Simulation summary

Pbcn ZrO2 (001) slab in vacuum (6 cation layers), indexing cell 5.0 Å × 5.6 Å × 5.2 Å, H2O uptake of 1 per 28 Å² per side by r2SCAN on r2SCAN+rVV10 geometries (remark: not checked against measurements; the Pbcn crystal isn't quite a minimum; it may have no barrier to the lower form; sensitive to the arrangement of H; only metastable) → size of the vacuum-level shift from one face to the other 0.00 eV
m-HfO2 (111) slab in vacuum (P21/c, 5 cation layers), HCl uptake: 3 per 49 Å² per face by r2SCAN on r2SCAN+rVV10 geometries (remark: not checked against measurements; sensitive to the arrangement of H) → size of the vacuum-level shift from one face to the other 0.05 eV